DFT (LDA) gives a parallel bilayer of InSe in AbbA AbbA stacking (biaxial strain of +2%, stacking sequence read from the bottom up, capital letters denote anions) (remark: not checked against measurements) an energy relative to AbbA BccB stacking of 94.10 meV per unit cell and an interlayer spacing between the facing atomic planes of 3.713 Å.
r²SCAN+rVV10 predicts that an R-type GaSe bilayer shifted halfway from AbbA BccB to AbbA CaaC stacking (sites labeled bottom to top, uppercase for anions and lowercase for cations) (remark: not checked against measurements) has an energy relative to AbbA BccB stacking of 13.75 meV per unit cell and an interlayer spacing between the facing atomic planes of 3.427 Å.
DFT (LDA) predicts that a parallel bilayer of GaS midway between AbbA BccB and AbbA CaaC stacking (sites lettered from the bottom, anions in capitals) (remark: not checked against measurements) has an energy relative to AbbA BccB stacking of 13.30 meV per unit cell and an interlayer spacing between the facing atomic planes of 3.144 Å.
rev-vdW-DF2 gives a bilayer of GaSe-type In2SSe (S-In-In-Se from the bottom) on InSe midway between AbbA BccB and AbbA CaaC stacking (stacking sequence read from the bottom up, capital letters denote anions, lattice-matched by strain) (remark: not checked against measurements; sensitive to the choice of valence shells) an energy relative to AbbA BccB stacking of 21.66 meV per unit cell and an interlayer spacing between the facing atomic planes of 3.103 Å.